[B3LYP-D4/C-PCM] first transition state in the aqueous cleavage of the Si-Si bond of SiH2(OH)-Si(SiH3)(GeH3)2 (a cluster model of SiGe) by HF, 3 further explicit waters, etchant at 1 mol/L, associative path; at this point: Si-F forms and 2 H transfers: length of the Si–Si bond to the leaving group = 2.367 Å, absolute value of the imaginary frequency = 540 1/cm, length of the partially formed Si-F bond = 1.955 Å, bond angle between the attacking and departing groups = 86 °
[B3LYP-D4/C-PCM] third intermediate in the aqueous cleavage of the Si-Si bond of Si(SiH3)F2-SiH3 (a cluster model of silicon) by HF2⁻ with NH4⁺, 3 further explicit waters, etchant at 1 mol/L, its parts already together, associative path; at this point: with the bond broken and a new group on the center: length of the Si–Si bond to the leaving group = 5.161 Å
[B3LYP-D4/C-PCM] the first transition state in the aqueous cleavage of the Si-Si bond of Si(SiH3)(OH)2-SiH3 (a cluster model of silicon) by H2F3⁻, 3 further explicit waters, etchant at 1 mol/L, associative path; at this point: Si-F forms and 3 H transfers: length of the Si–Si bond to the leaving group = 2.342 Å, absolute value of the imaginary frequency = 97 1/cm, length of the partially formed Si-F bond = 2.116 Å, bond angle between the attacking and departing groups = 78 °
[B3LYP-D4/C-PCM] first transition state in the aqueous cleavage of the Si-Si bond of Si(SiH3)(OH)2-SiH3 (a cluster model of silicon) by water (helped by F⁻), 3 further explicit waters, etchant at 1 mol/L, associative path; at this point: Si-O forms and H transfer: length of the Si–Si bond to the leaving group = 2.356 Å, absolute value of the imaginary frequency = 119 1/cm, length of the partially formed Si-O bond = 2.129 Å, bond angle between the attacking and departing groups = 85 °
[B3LYP-D4/C-PCM] first transition state in the aqueous cleavage of the Si-Si bond of Si(SiH3)2(OH)-SiH3 (a cluster model of silicon) by OH⁻ with N(CH3)4⁺, 3 further explicit waters, etchant at 1 mol/L, its parts already together, associative path; at this point: Si-O forms: length of the Si–Si bond to the leaving group = 2.378 Å, absolute value of the imaginary frequency = 77 1/cm, length of the partially formed Si-O bond = 2.487 Å, bond angle between the attacking and departing groups = 179 °
[ωB97X-D3(BJ)] the gas-phase oxidative addition IrCl(CO)2 + Si2H6 → Ir(SiH3)2Cl(CO)2: Si–Si distance of the broken bond in the product = 2.91 Å, product-state Si–Si bond order from Mayer analysis (bond broken in the reaction) = 0.23, Ir-Si distance in the product (new bond) = 2.35 Å, Mayer bond order (MBO) of the newly formed Ir–Si bond in the product = 0.88, q_Hirshfeld(Ir) in the product = 0.02 e
[B3LYP-D4/C-PCM] water-solvated SiH(SiH3)2-SiH3, before the bond indicated by the dash is attacked: length of the Si–Si bond to the leaving group = 2.346 Å
[B3LYP-D4/C-PCM] first transition state in the aqueous cleavage of the Si-Si bond of Si(OH)-Si at a corner of a ten-atom cage cut from silicon and capped with H, as on a (111) face (a cluster model of silicon) by OH⁻, 3 further explicit waters, etchant at 1 mol/L, direct path with no adduct; at this point: Si-O forms, Si-Si breaks and H transfer: length of the Si–Si bond to the leaving group = 2.413 Å, absolute value of the imaginary frequency = 160 1/cm, length of the partially formed Si-O bond = 2.568 Å, bond angle between the attacking and departing groups = 173 °